Calculations on the reaction SnH3* → SnH* + H2(g) (elimination from an adsorbed fragment; the group's H leaves with one of its own H atoms) at the two atoms of one dimer (Si-SnH3 and Si-H) on otherwise H-covered Si(001)-2×1 (2.36 nm² cell) with transition-state theory on RPBE//r2SCAN+rVV10 (remark: not checked against measurements; a higher saddle may lie on the way; a lower path may exist; the surface rearranged as it relaxed) yield a log10 k (k in s⁻¹) at 400 °C of 4.1, a log10 k (k in s⁻¹) at 600 °C of 6.1, a log10 k (k in s⁻¹) at 800 °C of 7.4 and a log10 k (k in s⁻¹) at 1000 °C of 8.2.

With transition-state theory on RPBE//r2SCAN+rVV10, we obtain for the etch step (*O)3Hf(OH) + HF(g) + H2O(g) → (*O)3HfF + H2O(g) + H2O(g) (HF replacing OH, with H2O as the proton's relay; Hf in place of the reacting Si atom) on single-silanol-terminated (101) surface of α-cristobalite SiO2 with a hydroxyl density of 4.9 nm⁻² (1.63 nm² slab model) (remark: r2SCAN+rVV10 missed its lab check on barriers; a barrierless path may exist; the products lie above the transition state; the saddle may be that of another motion) a log10 of the rate constant of crossing the barrier in s⁻¹ (from an intermediate, 25 °C) of 6.3, a log10 of the rate constant of crossing the barrier in s⁻¹ (from an intermediate, 250 °C) of 9.5 and a log10 of the rate constant of crossing the barrier in s⁻¹ (from an intermediate, 600 °C) of 11.2.

Calculations on the reaction SnCl2(g) + H* → SnHCl2* (insertion in a surface bond) at a surface Ge atom next to Si on Si(001)-(2×1):H (lateral cell size 2.36 nm²) with transition-state theory on HSE06-D3(BJ)//r2SCAN+rVV10 with a CCSD(T) cluster correction (remark: not checked against measurements) yield a log10 of the first-order rate constant in s⁻¹ for barrier crossing from the adsorbed state at 800 °C of 5.6 and a log10 of the first-order rate constant in s⁻¹ for barrier crossing from the adsorbed state at 1000 °C of 6.7.